Simulation summary

formula; space group; case; method; remark; result
ZrHfO4; Pc; Ti–Sc defect pair (Ti_Hf–Sc_Hf), polar orthorhombic phase, Hf and Zr in alternate (001) planes, charge -1, atom: O with 1 Ti at 1.83 Å, 1 Zr at 2.23 Å and 1 Sc at 2.27 Å, 1.8 Å from the defect; DFT (r2SCAN); -; "Bader charge of O (ground state) -1.22 e; change in the Bader charge of O (from the perfect crystal) 0.10 e"
monoclinic HfO2; -; Zr–Ta defect pair (Zr_Hf–Ta_Hf), charge +1; DFT (r2SCAN); -; "Bader charge of O (one atom 3.0 Å from the defect's centre) -1.35 e; Bader charge of Hf (one atom 3.0 Å from the defect's centre) 2.66 e; Bader charge of O (one atom 3.1 Å from the defect's centre) -1.24 e; Bader charge of O (mean over 2 atoms 3.8 Å from the defect's centre) -1.29 e; Bader charge of O (one atom 3.9 Å from the defect's centre) -1.29 e; Bader charge of O (one atom 4.0 Å from the defect's centre) -1.35 e"
hydroxylated (0001) surface of hexagonal La2O3 with 10.0 OH groups per nm²; -; "surface O atom (bonded to O and 5 La; 3.5 Å below the adsorbate-free surface's top heavy atom) beside reacted ClF3 (split into ClF2 (on La) and F (on La)), coverage 0.83 per nm²"; r²SCAN on r²SCAN+rVV10 geometries; "one of several forms of this termination; the surface is metastable, as it has a lower form; other products may be lower"; Bader charge of O (ground state) -0.78 e
amorphous Al2O3 with 7.2 F atoms/nm²; -; O atom (bonded to Ru, and to Al of the surface) of intact adsorbed RuO4, coverage 0.90 per nm²; r²SCAN on r²SCAN+rVV10 geometries; "one small patch, and a learned potential made the glass; the surface is metastable, as it has a lower form"; Bader charge of O (ground state) -0.81 e
hydroxylated wz-ZnO(0001) (5.6 μ-OH nm⁻²); -; "surface O atom (bonded to H and Zn, and to O of the adsorbate; donating an H bond to O; 0.5 Å above the adsorbate-free surface's top heavy atom) beside adsorbed atomic O, coverage 0.92 per nm²"; r²SCAN on r²SCAN+rVV10 geometries; "the slab has an unscreened polarization field; a bond of the surface opens; less sure, as electrons probably drifted into a level that the hole pulls down"; Bader charge of O (with the core hole, counting its charge) -0.48 e
baddeleyite (ZrO2); -; N–Mg defect pair (N_O–Mg_Zr), charge +3, on the O site with 3 Zr at 2.05 to 2.16 Å; DFT (r2SCAN); -; "Bader charge of O (one atom 3.0 Å from the defect's centre) -1.36 e; Bader charge of O (one atom 3.2 Å from the defect's centre) -1.30 e; Bader charge of Zr (one atom 3.4 Å from the defect's centre) 2.63 e; Bader charge of O (one atom 3.8 Å from the defect's centre, the lower in value of 2 sorts there) -1.34 e; Bader charge of O (one atom 3.8 Å from the defect's centre, the higher in value of 2 sorts there) -1.28 e; Bader charge of Zr (one atom 3.8 Å from the defect's centre) 2.66 e"
low quartz (SiO2); -; Mg–B defect pair (Mg_Si–B_Si), charge -1; DFT (r2SCAN); -; "Bader charge of O (one atom 1.5 Å from the defect's centre) -0.81 e; Bader charge of O (one atom 2.4 Å from the defect's centre) -1.60 e; Bader charge of O (one atom 2.5 Å from the defect's centre) -1.61 e; Bader charge of O (one atom 2.6 Å from the defect's centre, the lower in value of 2 sorts there) -1.58 e; Bader charge of O (one atom 2.6 Å from the defect's centre, the higher in value of 2 sorts there) -0.87 e; Bader charge of O (one atom 2.9 Å from the defect's centre) -1.61 e"
monoclinic Ga2O3; -; Se at the O position (Se_O), charge +2, on the O site with 3 Ga at 1.84 to 1.94 Å; DFT (r2SCAN); -; "Bader charge of O (one atom 1.9 Å from the defect's centre) -1.11 e; Bader charge of Ga (one atom 2.4 Å from the defect's centre, the lower in value of 2 sorts there) 1.79 e; Bader charge of Ga (one atom 2.4 Å from the defect's centre, the higher in value of 2 sorts there) 1.89 e; Bader charge of Ga (one atom 2.7 Å from the defect's centre) 1.92 e; Bader charge of O (one atom 2.8 Å from the defect's centre) -1.29 e; Bader charge of O (mean over 2 atoms 2.9 Å from the defect's centre) -1.29 e"